First-principles data

[PBEsol] Al3InS2Se4 (P1, #1): longitudinal speed of sound in a polycrystal = 3.786 km/s, transverse speed of sound in a polycrystal = 2.221 km/s, elastic Debye temperature = 251.9 K
[PBEsol] V6Mo3Mn2Cr (Cmmm, #65): longitudinal speed of sound in a polycrystal = 6.654 km/s, transverse speed of sound in a polycrystal = 3.259 km/s, elastic Debye temperature = 465.2 K
[PET-OMAD-S (machine-learned potential)] TiTaWAl (F-43m): longitudinal speed of sound in a polycrystal = 4.644 km/s, transverse speed of sound in a polycrystal = 2.155 km/s, elastic Debye temperature = 286.6 K
[PET-OMAD-S (machine-learned potential)] Ta3Mo5 (Im-3m, #229): longitudinal speed of sound in a polycrystal = 4.963 km/s, transverse speed of sound in a polycrystal = 2.332 km/s, elastic Debye temperature = 309.7 K
[PBEsol] FeNi2Ag (R-3m, #166): longitudinal speed of sound in a polycrystal = 5.267 km/s, transverse speed of sound in a polycrystal = 2.612 km/s, elastic Debye temperature = 378.2 K
[PBEsol] LaRhNi (Imma, #74): longitudinal speed of sound in a polycrystal = 4.365 km/s, transverse speed of sound in a polycrystal = 1.970 km/s, elastic Debye temperature = 257.7 K
[PET-OMAD-S (machine-learned potential)] Mg2FeH6 (Fm-3m), at 20 GPa: longitudinal speed of sound in a polycrystal = 9.018 km/s, transverse speed of sound in a polycrystal = 5.419 km/s, elastic Debye temperature = 988.6 K
[PBEsol] CsKRb2Mg4Sb4 (I4mm, #107): longitudinal speed of sound in a polycrystal = 3.193 km/s, transverse speed of sound in a polycrystal = 1.863 km/s, elastic Debye temperature = 191.1 K
[PET-MAD-S 1.6+D3(BJ) (machine-learned potential)] InGa4SbP4 (Cm): longitudinal speed of sound in a polycrystal = 5.164 km/s, transverse speed of sound in a polycrystal = 2.958 km/s, elastic Debye temperature = 346.8 K
[PBEsol] Cs3KPb4O6 (R3, #146): longitudinal speed of sound in a polycrystal = 2.208 km/s, transverse speed of sound in a polycrystal = 1.186 km/s, elastic Debye temperature = 134.2 K
[PBEsol] Rb2AcYTeS3 (Pm, #6): longitudinal speed of sound in a polycrystal = 3.664 km/s, transverse speed of sound in a polycrystal = 2.111 km/s, elastic Debye temperature = 220.8 K
[PET-OMAD-S (machine-learned potential)] Ca2AgSi (Fm-3m, #225): longitudinal speed of sound in a polycrystal = 4.330 km/s, transverse speed of sound in a polycrystal = 2.253 km/s, elastic Debye temperature = 264.6 K
[PBEsol] Ba4Sr2Se3Te3 (P-1, #2): longitudinal speed of sound in a polycrystal = 3.575 km/s, transverse speed of sound in a polycrystal = 2.041 km/s, elastic Debye temperature = 203.6 K
[PET-OMat-S (machine-learned potential)] Hf2MnPd (Fm-3m): longitudinal speed of sound in a polycrystal = 4.146 km/s, transverse speed of sound in a polycrystal = 1.949 km/s, elastic Debye temperature = 254.2 K
[PBEsol] Pt4NiPd3Si4 (I-42m, #121): longitudinal speed of sound in a polycrystal = 4.809 km/s, transverse speed of sound in a polycrystal = 2.115 km/s, elastic Debye temperature = 295.6 K
[PBEsol] Al4ZrSiO10 (Amm2, #38): longitudinal speed of sound in a polycrystal = 8.934 km/s, transverse speed of sound in a polycrystal = 4.802 km/s, elastic Debye temperature = 735.9 K